According to the study of a defect (r2SCAN+rVV10, against HSE06's band edges), Se on Br's site in PbThBr6 in P-6 has a defect's formation energy in mid-gap, under the growth that favours it of 0.29 eV. At the the study of a defect (r2SCAN+rVV10, against HSE06's band edges) level, H in an interstitial position in CsCu$_2$AuS$_2$ in C2/m, monoclinic shows a defect's formation energy in mid-gap, under the growth that favours it of 1.63 eV and a formation energy of interstitial H⁺ at the valence-band top of 1.23 eV. At the the study of a defect (r2SCAN, against HSE06's band edges) level, Li replacing Mg in Mg$_8$Os$_3$SiH$_{18}$ in Pm$\bar{3}$m, cubic shows a defect's formation energy in mid-gap, under the growth that favours it of 0.61 eV. According to the study of a defect (r2SCAN+rVV10, against HSE06's band edges), H in an interstitial position in K$_2$Ag$_2$ZrTe$_4$ in C222, orthorhombic has a defect's formation energy in mid-gap, under the growth that favours it of 1.65 eV and a formation energy of interstitial H⁺ at the valence-band top of 1.27 eV.